DFT results

HSE predicts that the (010) facet of orthorhombic Sc2MnRh3 (space group No. 65) (13.1 Å film) has a work function Φ of 3.87 eV.

HSE gives the (11-20) facet of hexagonal Ta4SnC2As (space group No. 187) (4.9 Å film) a work function Φ of 3.91 eV.

GGA-PBEsol predicts that a (110)-oriented slab of Pd8Te (about 12 Å thick, with Cu for the outermost Pd) has a work function Φ of 4.48 eV.

GGA-PBEsol predicts that the (11-20) facet of trigonal TiV3C2P2 (space group No. 156) (7.6 Å film) has a work function Φ of 4.31 eV.

rev-vdW-DF2 predicts that the (100) facet of tetragonal Pd7SnGe2 (space group No. 139) (6.0 Å film) has a work function Φ of 4.77 eV.

r²SCAN gives a (010)-oriented slab of MoRuNi (about 8 Å thick (on the ordered crystal's own axes), with Co for the outermost Ni) (remark: doubtful) a work function Φ of 4.76 eV.

r²SCAN gives the (100) facet of orthorhombic SnSi4C (space group No. 44) (7.1 Å film) a work function Φ of 5.05 eV.

BEEF-vdW gives the (100) facet of orthorhombic MgHf2In3 (space group No. 65) (4.2 Å film) a work function Φ of 3.98 eV.

GGA-PBEsol gives the (001) facet of monoclinic RhAg2F8 (space group No. 12) (8.7 Å film) a work function Φ of 7.33 eV.

GGA-PBEsol gives the (10-10) facet of trigonal Li3NdBi2 (space group No. 164) (4.0 Å film) a work function Φ of 3.28 eV.

WC gives the (100) facet of tetragonal LaCuAlSi2 (space group No. 119) (4.1 Å film) a work function Φ of 3.55 eV.

HSE predicts that the (110) surface of NbMo3 (space group Fm-3m) (8.9 Å film) has a work function Φ of 4.55 eV.

WC gives the (11-20) facet of hexagonal ScAgSn (space group No. 187) (7.0 Å film) a work function Φ of 4.24 eV.

HSE gives the (100) facet of tetragonal CaMnIrGe2 (space group No. 119) (8.0 Å film) a work function Φ of 3.70 eV.

r2SCAN+rVV10 gives the (100) facet of tetragonal Zr2Ge (space group No. 139) (5.8 Å film) a work function Φ of 3.56 eV.

AM05 predicts that the (100) surface of Zr3Ta2C5 (space group C2/m) (14.0 Å film) has a work function Φ of 4.17 eV.

r²SCAN gives the (100) facet of orthorhombic AlAsO4 (space group No. 65) (12.0 Å film) a work function Φ of 8.01 eV.

HSE gives the (010) facet of orthorhombic Lu2Pt (space group No. 62) (9.2 Å film) a work function Φ of 3.17 eV.

GGA-PBEsol gives the (110) facet of cubic IrGe2 (space group No. 225) (16.7 Å film) a work function Φ of 4.74 eV.

WC predicts that the (010) surface of Ti3S (space group Cmcm) (9.2 Å film) has a work function Φ of 3.43 eV.

GGA-PBEsol gives the (110) facet of inverse Heusler Mn2CoGe (6.0 Å film) (remark: doubtful) a work function Φ of 4.69 eV.

r2SCAN+D3(BJ) gives the (10-10) facet of hexagonal Ti6Bi2P (space group No. 189) (18.8 Å film) a work function Φ of 3.96 eV.

DFT-LDA gives the (10-10) facet of trigonal Ti3MoAl2 (space group No. 164) (3.9 Å film) a work function Φ of 4.07 eV.

GGA-PBEsol gives the (100) surface of Au3Sn4 (space group C2/m) (3.8 Å film) a work function Φ of 4.52 eV.